Simulation summary

Ru grain boundary on (31-40) with its tightly packed Ru atom replaced by O | DFT (r2SCAN) | segregation energy per defect -1.37 eV | boundary energy 1.42 J/m² | excess volume 0.481 Å | specific resistance 0.922 fΩ m²